First-principles data

Crystal  Symmetry  Functional  Result
K2LiSrBr5  Cmc21, No. 36  HSE06  calculated energy gap 5.54 eV
Pb2LuAl3O8  Pn-3m, No. 224  r2SCAN  6s orbital population per Pb atom (occupied states) 1.8; DOS-weighted average of E − E_VBM over occupied Pb 6s states -5.44 eV; 6p orbital population per Pb atom (occupied states) 0.9; DOS-weighted average of E − E_VBM over occupied Pb 6p states -2.35 eV; 5d orbital population per Lu atom (occupied states) 1.1; DOS-weighted average of E − E_VBM over occupied Lu 5d states -2.51 eV
Rb2TeSe4  C2/m, No. 12  r2SCAN+rVV10 shifted to the HSE06 gap  n(589 nm) nearly ⊥ bc 3.27; n_b(589 nm) 3.49; n at 589 nm along the indicatrix axis 9° from the crystallographic c axis 3.73
KSr(BH4)3  Pna21, No. 33  r2SCAN + SOC  r2SCAN band gap with spin-orbit coupling 6.59 eV